Simulation summary

a free-standing (110) film of 8 cation layers cut from monoclinic (P21/c) ZrO2 (with 3 × (O replaced by NH) on each face per 39 Å² cell) was studied in r²SCAN+rVV10 (remark: not checked against measurements), where its effective co-ordination number of cation layer 1, counting inwards from each face and averaging the two equals 5.2, its effective co-ordination number of cation layer 2, counting inwards from each face and averaging the two equals 6.6, its effective co-ordination number of cation layer 3, counting inwards from each face and averaging the two equals 6.8 and its effective co-ordination number of cation layer 4, counting inwards from each face and averaging the two equals 6.7.